First-principles data

ditungsten carbide in P-31m, Ru_i migration by r²SCAN → Q_Bader(Ru), lowest-energy state -0.39 e, magnetic moment of the ruthenium atom in the minimum-energy configuration 0.0 μ_B, relaxation volume in the lowest-energy state 13.9 Å3, minimum Ru-C distance in the ground state 2.15 angstrom, minimum Ru-W distance in the ground state 2.47 angstrom
0.25 ML O(hcp)/Ru(0001)-(2×2), surface Ru atom (bonded to 9 Ru, and to Sn of the adsorbate; 1.2 Å below the adsorbate-free surface's top heavy atom) beside intact adsorbed Sn(NMe2)4, at a coverage of 0.99/nm² by r2SCAN on r2SCAN+rVV10 geometries (remark: at best metastable, as a reacted form is lower; a bond of the surface opens) → net Bader charge of the ruthenium atom in the ground state -0.13 e, Bader charge on Ru in the core-hole state, including the charge of the hole -0.41 e
tungsten in Pm-3n, Ru_i migration by r²SCAN → Q_B(Ru, TS) from Bader charge analysis -1.01 e, magnetic moment of Ru at the transition state 0.0 μ_B, transition-state relaxation volume 21.1 Å3, shortest Ru–W separation in the transition-state geometry 2.18 angstrom
bare Ir(111) slab, Ru atom (in C14H17Ru; bonded to 10 C) of the adsorbed product of the step Ru(EtCp)2 → C14H17Ru* + H* (Ru(EtCp)2 dissociates at a C-H bond of an ethyl's CH3), at a coverage of 0.98/nm² by r2SCAN on r2SCAN+rVV10 geometries (remark: the product may have lower forms; a charge-transfer final state, so the main line may lie higher) → Bader charge on Ru in the core-hole state, including the charge of the hole 0.35 e, Bader electrons gained by the adsorbate upon core-hole creation (overestimates the charge transfer) 0.71
amorphous SiO2 film with Ru(0001) top and bottom electrodes and 1.1 × 10¹⁴ cm⁻² of extra oxygen, Ru atom (bonded to 1 O at 2.27 Å and 9 Ru at 2.58 to 2.77 Å; in the electrode's outer plane) in a stack by r²SCAN (remark: one small model of the interface) → ground-state net Bader charge on the ruthenium atom 0.15 e
Ru adatom on free-standing O-doped 1H-MoTe2 monolayer (one upper-face Te replaced by O), adsorption site on approach from below by r2SCAN+rVV10 → Q_B(Ru) -0.10 e, Hirshfeld-partitioned spin magnetization on Ru 1.29 μ_B, total magnetic moment 2 μ_B, shortest Ru–Te interatomic distance 2.49 angstrom, shortest Ru–Mo interatomic distance 2.82 angstrom
RuAl(110) (clean surface), surface Ru atom (bonded to 6 Al and 4 Ru, and to Mo of the adsorbate; 0.2 Å below the adsorbate-free surface's top heavy atom) beside reacted MoF6 (split into F5Mo (on Al and Ru) and F (on Al and Ru)), at a coverage of 1.00/nm² by r2SCAN on r2SCAN+rVV10 geometries (remark: other products may be lower) → net Bader charge of the ruthenium atom in the ground state -1.51 e, Bader charge on Ru in the core-hole state, including the charge of the hole -1.54 e
vanadium nitride in P-6m2, point defect Ru_V by r²SCAN → net Bader charge of ruthenium 0.83 e, local magnetic moment on Ru 0.0 μ_B, relaxation volume 1.9 Å3, d_min(Ru-N) 2.10 angstrom, d_min(Ru-V) 2.65 angstrom
added Ru atom in a-Ta3N5, charge state +2, averaged over the lowest-energy site in each cell by r²SCAN (remark: a learned potential made the glass) → Q_B(Ru) 0.96 e, total magnetic moment 0 μ_B
an extra Ru atom in amorphous Si4O5N2, charge 0, mean over cells by r²SCAN (remark: a learned potential made the glass) → Bader charge of Ru in the initial-state minimum before the hop 0.16 e, total spin moment at the initial state (IS) of the hop 2 μ_B, nearest-neighbour distance of Ru in the initial state of migration 1.98 angstrom, strain energy of the glass in the initial state of migration 2.80 eV
added Ru atom in a-MgSiO3, charge state +2, averaged over the lowest-energy site in each cell by r²SCAN (remark: a learned potential made the glass) → Q_B(Ru) 1.08 e, total magnetic moment 1 μ_B
niobium nitride in P-6m2, Ru_i migration by r²SCAN → Q_B(Ru, TS) from Bader charge analysis -0.66 e, magnetic moment of Ru at the transition state 0.0 μ_B, transition-state relaxation volume 24.5 Å3, shortest Ru–N separation in the transition-state geometry 1.94 angstrom, shortest Ru–Nb separation in the transition-state geometry 2.29 angstrom